DFT results

formula, symmetry, system, observed, method, remark, result
Mn₄CuAl₅, "P4/mmm, #123", -, -, DFT (r2SCAN), -, density of states within about 0.4 eV of the Fermi level 0.445 states/eV per atom; spin polarisation near the Fermi level -27.41 %; largest spin moment on one atom 2.943 μB
Ta3Nb4Rh, P4/mmm, "(110) surface, 6.9 Å film", -, HISS, -, work function 4.62 eV
Pb3Sn3SSe5, P3m1, "neutral Sn-on-Se antisite (site 2 of 5), 36-atom cell", -, DFT (r2SCAN), -, computed gap between filled and empty levels 0.000 eV
Ba₄SrAu₂O₈, "I4/mmm, #139", -, -, hybrid DFT (HSE06), -, computed widest gap near the Fermi level 2.795 eV; computed gap between filled and empty levels 2.795 eV
CsCo2Se2, I4/mmm, "I substituting for Se, 1 in 10", -, hybrid DFT (HSE06), -, density of states within about 0.4 eV of the Fermi level 0.170 states/eV per atom; spin polarisation near the Fermi level -55.88 %; net spin moment of the cell 24 μB; largest spin moment on one atom 2.254 μB
CaTaIr (101) surface, "P4/nmm, #129", film thickness 11.2 Å, -, DFT (PBEsol), -, work function 3.88 eV
SnPb₇S₂Se₂Te₄, "I4mm, #107", -, -, DFT (r2SCAN), doubtful: it includes the strain energy of another functional's geometry, energy of formation -0.51 eV/atom
RuB (100) surface, "Immm, #71", film thickness 7.2 Å, -, r2SCAN+SOC, doubtful: it includes the strain energy of another functional's geometry, surface energy 2.72 J/m2
Sr₄Ca₃Au₂, "C2/m, #12", "neutral strontium vacancy (V_Sr) (15-fold site), 27-atom cell, μ_i = μ_i(pure element)", -, r2SCAN+SOC, doubtful: it includes the strain energy of another functional's geometry, defect formation energy 1.16 eV
LaCu3O4, Pm-3n, "Zn substituting for Cu, 1 in 12", -, DFT (PBEsol), -, density of states within about 0.4 eV of the Fermi level 0.376 states/eV per atom
NiAg₂Zn₅ (100) surface, "I4/mmm, #139", film thickness 10.0 Å, -, DFT (PBEsol), -, work function 4.49 eV
YScCu₂Ga₂, "P3̄m1, #164", "lead substituting for gallium (Pb_Ga), 1 out of 12", -, DFT-LDA, -, density of states within about 0.4 eV of the Fermi level 0.578 states/eV per atom
In2GaAlS6, C2/c, "(010) surface, 7.8 Å film", -, hybrid DFT (HSE06), -, surface energy 0.25 J/m2
Rh₂Sb, "Pnma, #62", "neutral rhodium vacancy (V_Rh) (site 2 of 2), 24 atoms per supercell", -, DFT (r2SCAN), -, density of states within about 0.4 eV of the Fermi level 0.598 states/eV per atom
SrAl2Se4, Cccm, "Hg substituting for Al, 1 in 16", -, r2SCAN+D3(BJ)-ATM+SOC, doubtful: it includes the strain energy of another functional's geometry, substitution energy 3.50 eV
CrTiZrN₃, "I4mm, #107", "neutral antisite chromium on the zirconium sublattice (Cr_Zr), 30-atom cell, μ_i = μ_i(pure element)", -, hybrid DFT (HSE06), doubtful: it includes the strain energy of another functional's geometry, defect formation energy 2.26 eV
Mg₃CdZn₂S₆, "R3m, #160", "oxygen substituting for sulfur (O_S) (site 5 of 6), 1 out of 18", -, DFT (r2SCAN), -, lattice constant a 3.933 Å; lattice constant c 57.74 Å; mean distance from the doped site to its 4 nearest neighbours 2.156 Å; change in volume per atom -2.591 %
CdSiN₂ (010) surface, "Pna2₁, #33", film thickness 6.7 Å, -, DFT (r2SCAN), -, electron affinity 3.98 eV
Ba2PtPdGa6, R-3m, "(11-20) surface, 13.1 Å film", -, optPBE-vdW, doubtful: it includes the strain energy of another functional's geometry, surface energy 0.76 J/m2
PdNiAu₂Sn₆ (010) surface, "P2₁/c, #14", film thickness 9.6 Å, -, r2SCAN+rVV10, -, surface energy 0.87 J/m2
ZnSe, P42/mnm, "(101) surface, 10.4 Å film", "ZnSe (F-43m): surface energy = 0.6 J/m² ((110) face, fracture energy, fracture experiments)", DFT (r2SCAN), -, surface energy 0.43 J/m2
FeAuSb₄ (010) surface, "P2₁/c, #14", film thickness 12.8 Å, -, DFT-LDA, -, density of states within about 0.2 eV of the Fermi level 0.535 states/eV per atom; spin polarisation near the Fermi level 0.93 %; largest spin moment on one atom 0.500 μB
Au₂Ni₃Sn₂ (101̄1) surface, "R3̄m, #166", film thickness 11.0 Å, -, HSE12s, -, density of states within about 0.2 eV of the Fermi level 0.388 states/eV per atom
KGdTe₂ (112̄0) surface, "R3̄m, #166", film thickness 8.9 Å, -, TASK, -, largest spin moment on one atom 6.809 μB
ordered InP₀.₅Sb₀.₅, "Pm, #6", "neutral indium vacancy (V_In) (site 5 of 6), 24-atom cell, μ_i = μ_i(pure element)", -, DFT (PBEsol), -, defect formation energy 2.64 eV
chalcopyrite ZnGeAs2, I-42d, "Bi substituting for Ge, 1 in 8", -, PET-OMAD-S (machine-learned potential), -, substitution energy 1.12 eV
In2PBi, I-42d, "neutral Bi vacancy, 32-atom cell, from the pure elements", -, MACE-MPA-0+D3(BJ) (machine-learned potential), -, defect formation energy 1.40 eV
LaScO₃ (001) surface, "P2₁/m, #11", film thickness 19.2 Å, -, hybrid DFT (HSE06), -, electron affinity 1.37 eV
Mo₆Ni₇, "R3̄m, #166", -, -, DFT-LDA, -, density of states within about 0.4 eV of the Fermi level 1.194 states/eV per atom
GaPSe₄, "P4̄2c, #112", "antimony substituting for selenium (Sb_Se), 1 out of 32", -, r2SCAN+D3(BJ)-ATM, -, substitution energy 1.49 eV
Co2Pt3Ni4, C2/m, -, -, DFT (PBEsol), -, energy of formation -0.07 eV/atom
MgZn₆S₇, "R3m, #160", "neutral zinc vacancy (V_Zn) (site 4 of 6), 42 atoms per supercell", -, DFT-LDA, doubtful, net spin moment of the cell 0.379 μB; largest spin moment on one atom 0.086 μB